According to PBEsol, monoclinic Co₃Cu₂In (space group C2/m, no. 12) has a magnetization M of 0.71 Bohr magnetons per atom.
According to LDA, cubic Ni₇Rh (space group Fm3̄m, no. 225) (-2.4% biaxial strain parallel to (001), zero out-of-plane strain) has a magnetization M of 0.49 Bohr magnetons per atom.
At the PBEsol level, rhombohedral FeMnO₁₄Sb₃Y₃ (space group R3̄m, no. 166) shows a magnetization M of 0.41 Bohr magnetons per atom.
At the HSE06 level, tetragonal Al₂MnV (space group P4/mmm, no. 123) (+3% biaxial strain parallel to (001), zero out-of-plane strain) shows a magnetization M of 0.98 Bohr magnetons per atom.
At the PBEsol level, tetragonal Co₁₂La (space group I4/mmm, no. 139) shows a magnetization M of 1.40 Bohr magnetons per atom.
At the OFR2 level, MoRu4Co3 (space group Cmm2) (at 3 GPa) shows a magnetization M of 0.31 Bohr magnetons per atom.
At the rVV10 level, hexagonal Re₃Se₂Te₄ (space group P6̄m2, no. 187) shows a magnetization M of 0.19 Bohr magnetons per atom.
According to HSE12s, Sr2FeWO6 (space group Fm-3m) (spins ferromagnetic) (remark: doubtful: the run may have ended in a false, metastable or unconverged electronic or spin state) has a magnetization M of 0.00 Bohr magnetons per atom.